Computed values

When BaPbPBr (Pmm2, #25) is calculated with HSE, the calculated band gap is 0.71 eV.

When L10 PtZn (P4/mmm, #123) is calculated with GGA-PBEsol, the density of states within about 0.2 eV of the Fermi level is 0.215 states/eV per atom, the mean Fermi velocity is 11.70 10⁵ m/s, the shear modulus (Hill average) is 74.28 GPa, the Young's modulus (Hill average) is 198.8 GPa, the elastic constant C11 is 338.2 GPa and the elastic constant C12 is 113.6 GPa.

We ran GGA-PBE on a sheet of Sb8Se6Te5S (+3% biaxial strain in its plane) (remark: doubtful) and found that its ionization energy is 4.69 eV.

We ran PET-OMat-S (machine-learned potential) on Cu<sub>2</sub>NiSn (Cmcm, #63) (+1% biaxial strain in the (001) plane, other dimensions held) and found that its energy relative to the unstrained cell is 2.172 meV/atom and its mean in-plane stress, positive in tension is 2.438 GPa.

When InB2N2Sb (P3m1) (at 6 GPa) is calculated with r²SCAN+rVV10, the density of states within about 0.2 eV of the Fermi level is 0.122 states/eV per atom.

We ran GLLB-SC on galena (lead sulphide) and found that its hole mass (harmonic mean over directions) is 0.170 m_e. Experiment gives it a hole mass of 0.1 m_e (approximate).

When Sc3In3AlN7 (Cm) is calculated with GGA-PBE (remark: doubtful: it includes the strain energy of another functional's geometry), the formation energy is -0.96 eV per atom.

We ran GGA-PBEsol on YBaCuRuO<sub>5</sub> (P4mm, #99) (+1.6% biaxial strain in the (001) plane, other dimensions held) and found that its density of states within about 0.2 eV of the Fermi level is 0.435 states/eV per atom, its spin polarisation near the Fermi level is 0.92 %, its energy relative to the unstrained cell is 8.951 meV/atom and its mean in-plane stress, positive in tension is 7.188 GPa.